DFT (r2SCAN) predicts that P diffusing interstitially in RuAl (ruthenium aluminide) [Pm-3m] (highest saddle point for 3D diffusion, P coordinated by 2 Al and 4 Ru, host Al displaced from lattice sites) has a minimum P-Al distance of 2.10 Å, a minimum P-Ru distance of 2.12 Å, a P offset from the closest perfect-lattice Al position (a vacancy) of 1.14 Å and a P hop length of 1.05 Å. harmonic transition-state theory on optB88-vdW//rev-vdW-DF2 predicts that the surface reaction Ta(NH3)I4* → TaI4* + NH3* on the N termination of ε-phase TaN(10-11) (remark: the same calculation in rev-vdW-DF2 missed its lab check on barriers) has a log10(k_1/s⁻¹), forward step, T = 200 °C of 8.8, a log10(k_1/s⁻¹), forward step, T = 300 °C of 9.7, a log10(k_1/s⁻¹), forward step, T = 400 °C of 10.3 and a log10 k_b (s⁻¹ per site, unit coverages) at 300 °C of 3.8. DFT (r2SCAN) gives an O atom (bonded to 2 In and 2 Zn at 1.95 to 2.21 Å) in amorphous InGaZnO4 (a-InGaZnO4) (quenched structure 3, no defects) (remark: such values missed their lab check; a learned potential made the glass) a ¹⁷O quadrupole coupling constant (C_Q) of -3.34 MHz and an EFG tensor asymmetry of 0.47. RPBE//rev-vdW-DF2 predicts that C/Co(0001) adlayer system with atomic C (0.85 nm² surface supercell) (remark: not checked against measurements; the surface itself rearranges; may be far too high, as forms that rebuild the surface were set aside) has an average formation energy per adsorbate at a coverage of 11.8 nm⁻², relative to gas-phase CH4 and H2 of 2.14 eV and an average formation energy per adsorbate at a coverage of 14.1 nm⁻², relative to gas-phase CH4 and H2 of 2.17 eV. rev-vdW-DF2 gives CHC(O)O(a) → CC(O)O(a) + H(a) on the Ru(10-15) facet (remark: not checked against measurements) an energy of reaction with all species adsorbed separately of -0.63 eV. optB88-vdW//rev-vdW-DF2 gives the reaction Ru(OH)* + H* → Ru* + H2O* on Ru/Si-terminated CsCl-type RuSi(110) (remark: the same calculation in rev-vdW-DF2 missed its lab check; the saddle is only one stage's, and another may be higher; DFT didn't follow the whole path) a reaction barrier referenced to the separately adsorbed reactants of 1.02 eV. DFT (r2SCAN) predicts that Hf0.5Zr0.5O2:Ti (Pca2₁, Ti on 6.25% of cation sites) ((111) layer under equibiaxial strain of -1%, one Hf15Zr15Ti2O64 special quasi-random cell, domain-wall-free switching with interchange of spacer and polar sublayers) (remark: not checked against measurements) has an energy of the switched state relative to the initial state, with the dopant sites unchanged of -0.1 meV per formula unit and a P_s along c (ΔP/2) of 53.8 μC/cm². DFT (r2SCAN) gives a regular Si-O bond near the interface of SiO2 on the polar faces of GaN (1.3 Å into the amorphous SiO2 from interface 1, the Ga face, (0001), of GaN against SiO2, total charge 0, reaction: Si-O + H2O → Si-OH + H-O) (remark: one path at one site in one model; an end point may not be fully relaxed; the products have a lower arrangement; not checked against measurements) a total-energy change from initial to final state of 0.25 eV. RPBE//rev-vdW-DF2 gives the reaction Cu(dmap)2* → Cu(CH3N(CH3)CH2CH(CH2)O)(dmap)* + H* on Al-terminated θ-CuAl2(001) precovered with 1.6 dmap per nm² (1.83 nm² cell, dmap: 1-dimethylamino-2-propoxide) (remark: the surface itself rearranges; the layer rearranges into a higher form than its reference, and a lower one may exist; a lower path, on which other bonds change too, may exist) an E_TS relative to the gas-phase reactant of 2.25 eV. RPBE gives Si-site Cu at the (110) twin boundary in NiSi (MnP structure type) (1 solute atom per 0.68 nm²) (remark: not checked against measurements) a solute segregation energy to the energetically preferred site from a substitutional site in bulk NiSi (negative if bound) of -0.60 eV. harmonic transition-state theory on r2SCAN+rVV10//rev-vdW-DF2 predicts that the surface dissociation step CH4* + * → CH3* + H* on Al/Sc-terminated Al3Sc(111) (remark: the same calculation in rev-vdW-DF2 missed its lab check on barriers) has a log10(k_1/s⁻¹), forward step, T = 200 °C of -1.9, a log10(k_1/s⁻¹), forward step, T = 300 °C of 0.4, a log10(k_1/s⁻¹), forward step, T = 400 °C of 2.1, a log10 k_b (s⁻¹ per site, unit coverages) at 300 °C of 1.5 and a log10 of the reaction probability per incident gas molecule at 300 °C of -11.1. ωB97M(2)//PBE0-D3(BJ) gives the gas-phase reaction Sc(hfac)3 + H2O → Sc(OH)(hfac)2 + Hhfac (hfac: hexafluoroacetylacetonato) (remark: not checked against measurements) a reaction enthalpy ΔH_r at T = 298 K of 101.8 kJ/mol. rev-vdW-DF2 on r2SCAN+rVV10 geometries predicts that Sb single atom on defective free-standing 1H-MoSe2 monolayer with one missing Mo atom (remark: the same calculation in r2SCAN+rVV10 missed its lab check) has a binding energy at the global-minimum site with respect to the free atom, positive if bound of 4.10 eV and an energy at the most stable site relative to an adatom on the pristine sheet of -3.75 eV. optB88-vdW//rev-vdW-DF2 predicts that an adsorbed layer of AlF on Al-terminated Al3Ti(110) (1.4 nm² surface supercell) (remark: not checked against measurements; lies above a mixture of thinner and denser layers in rev-vdW-DF2) has a coverage-averaged adsorption energy at 4.3/nm², per adsorbate, negative when stable of -1.84 eV. r2SCAN on r2SCAN+rVV10 geometries predicts that one He atom in hydrogenated amorphous silicon carbide (a-SiC:H, 42 at.% H, Si40C44H60 cell) (at one supercell's bottleneck, with a closest He–H contact of 2.04 Å and its centre 1.22 Å from the nearest atom of the empty host) (remark: not checked against measurements; the glass is a bond-switching model) has a bottleneck energy of the easiest permeation path through the glass, relative to the permeant in vacuum of 0.33 eV and an activation energy for diffusion, from the most stable site to the top of the easiest path through the glass of 0.31 eV. rev-vdW-DF2//r2SCAN+rVV10 predicts that Si2Cl6 on a Si(100)-(2×1) slab whose dimer atoms each carry one H (undissociated, 0.85 molecules/nm²) (remark: not checked against measurements) has an electronic adsorption energy ΔE_ads, exothermic negative of -0.46 eV. ωB97M-V//r2SCAN+rVV10 predicts that AlMeCl2 adsorbed on bare anatase TiO2(101) (undissociated, 0.86 molecules/nm²) (remark: not checked against measurements; counts from the monomer, though the vapour can be largely dimers) has an electronic adsorption energy ΔE_ads, exothermic negative of -2.58 eV. ωB97X-D3(BJ) predicts that gaseous Ru(C6H6)⁺ (doublet, cation of: (benzene)ruthenium) has a q_Hirshfeld(Ru) of 0.56 e, a Hirshfeld charge on the benzene ligand of 0.44 e, a Ru Hirshfeld spin population of 0.91 and a Hirshfeld spin population on the benzene ligand of 0.09. ωB97M-V/SMD//B3LYP-D4 gives the second transition state for Si-N bond cleavage in the silicon nitride cluster model Si(NH2)2F-NHSiH3 by HF in water (3 further explicit waters, etchant at 1 mol/L, associative path; at this point: Si-O forms) a Wiberg bond index of the Si–N bond to the leaving group of 0.68, an IAO-derived charge of the silicon center of 1.85 e, a net atomic charge of the leaving N from IAO population analysis of -1.21 e and a Si-O WBO (bond being formed) of 0.20. PBE0-D3(BJ)//ωB97X-D3(BJ) predicts that the gas-phase ion-pair formation e⁻ + H2 → H⁺ + H⁻ + e⁻ (parent molecule: hydrogen) (remark: not checked against measurements) has an E_th (thermochemical, 0 K) of 17.30 eV. ωB97M-V//ωB97X-D3(BJ) predicts that dissociative electron capture by gaseous AlHFCl to give AlHF⁻ and atomic chlorine (remark: not checked against measurements) has an E_th (thermochemical, 0 K) of 3.79 eV. ωB97M-V/SMD//B3LYP-D4 gives the breaking of the Ge-Si bond in a cluster model of SiGe, GeH(SiH3)F-SiH3, on reaction with HF in the aqueous phase (microsolvated by 3 extra waters, 1 mol/L etchant, direct reaction without forming an adduct, not the most favorable path found) (remark: this method missed its lab check; ωB97M-V's barriers for Ge and SiGe are far above those from measured etch rates) a Gibbs free energy barrier at 25 °C (largest rise from the reactants or any preceding minimum) of 155.1 kJ/mol. RPBE on r2SCAN+rVV10 geometries predicts that a parallel-plate capacitor of wurtzite-type Al0.67Sc0.33N(0001) with both Pt(111) plates grounded (8 cation planes thick, ordered alloy with zigzag chains of the rarer cation, fcc Pt strained to fit the film, single domain, with 1 N added for each outermost cation at its top interface, polarized toward the top interface) (remark: not checked against measurements) has a Φ_n(top interface) − Φ_n(stoichiometric top interface) of -0.46 eV. r2SCAN+rVV10 predicts that a free-standing (011) film of 8 cation layers cut from polar orthorhombic (Pca21) HfO2 (polar axis c, with 1 × (NH2⁻ added on the positive face and H⁺ added on the negative face) per 37 Å² cell) (remark: not checked against measurements) has a surface energy σ (mean of both faces, relative to the crystal and free NH3 at 0 K) of 1.61 J/m^2, a ΔE vs. bulk m-phase (P21/c) and free NH3 at 0 K of 511.3 meV per cation and an energy of the uncleaved crystal above the bulk monoclinic phase (space group P21/c) of 44.8 meV per cation. DD-r2SCAN predicts that an Ag interstitial in alpha-gallium nitride (total magnetic moment 1 μB for q = +2 and 0 μB for q = +1) has a generalised configuration coordinate offset ΔQ between the +2 and +1 charge states of 2.09 amu^½ Å and a largest atomic displacement between the +2 and +1 charge states of 0.13 Å. r2SCAN+rVV10//rev-vdW-DF2 gives adsorbed AlI3 on Mo(111) (remark: the same calculation in rev-vdW-DF2 missed its lab check on binding energies) an adsorption Gibbs free energy ΔG_ads(T, p) at T = 200 °C and p = 10 Pa, harmonic approximation of -3.73 eV, an adsorption Gibbs free energy ΔG_ads(T, p) at T = 300 °C and p = 10 Pa, harmonic approximation of -3.46 eV and an adsorption Gibbs free energy ΔG_ads(T, p) at T = 400 °C and p = 10 Pa, harmonic approximation of -3.20 eV. DD-PBE0 on HSE06 geometries gives a Se atom occupying an O lattice site in α-quartz silica (charge -1, spin 1/2, about C1 symmetry, nucleus: Si with 3 O at 1.67 to 1.69 Å and 1 Se at 2.43 Å, with the most spin) (remark: this charge is never the stable one) a spin-up minus spin-down electron count in the atom's Voronoi cell of 0.483 electrons. LAK on r2SCAN geometries predicts that an O atom (bonded to 2 In, 1 Ga and 1 Zn; 3.94 Å from the defect) at an O vacancy (charge +2; the missing O was bonded to 1 In and 2 Ga; nearest metals In at 2.0 Å, Ga at 2.6 Å, Ga at 2.7 Å, Zn at 3.1 Å and Zn at 3.3 Å) in amorphous In-Ga-Zn oxide (In:Ga:Zn = 2:1:1) (remark: such values missed their lab check; a learned potential made the glass) has a ¹⁷O quadrupole coupling constant (C_Q) of 1.99 MHz. B2GP-PLYP-D3(BJ)//ωB97X-D3(BJ) predicts that the gas-phase dissociative ionization e⁻ + NHEt → MeCH=NH⁺ + H + 2 e⁻ (parent molecule: ethylaminyl radical) (remark: not checked against measurements) has an E_th (thermochemical, 0 K) of 10.48 eV. transition-state theory on optB88-vdW//r2SCAN+rVV10 gives the reaction HfCl4 → HfCl3* + Cl* at a full inhibitor layer of hexafluoroacetylacetone (enol) (bound by Hhfac → C5HO2F6* + ½ H2; 2.0 per nm²), less one molecule per cell, on clean (110) facet of W (A = 1.48 nm², P = 10 Pa) (remark: not checked against measurements; with estimated vibrations) a log10 of the rate constant of the reverse reaction in s⁻¹ at 250 °C of 11.0 and a log10 of forward reaction events per site per second at 250 °C, disregarding the reverse reaction of 4.1. RPBE//rev-vdW-DF2 gives the reaction TiBr4* + SiH3* → TiBr3* + SiH3Br* on Si-terminated C49-TiSi2(021) (axes a < c < b) (remark: this method puts whole depositions too far uphill; the surface itself rearranges) an energy of reaction with all species adsorbed separately of 0.67 eV. rev-vdW-DF2 predicts that the sublimation Zn2(C5Me5)2(s) → Zn2(C5Me5)2(g) (crystal of discrete molecules packed in P-1, 2 f.u. in the primitive cell) (remark: this method missed its lab check on differences between like compounds; this functional's sublimation energies depend on the pseudopotentials) has an electronic sublimation energy (no vibrational corrections) of 135.9 kJ/mol, a molar enthalpy of sublimation at T = 298 K of 132.4 kJ/mol, an energy cost of breaking up the lattice into free molecules without geometry relaxation of 144.6 kJ/mol and an energy change on relaxing an isolated molecule from its crystal geometry of -8.7 kJ/mol.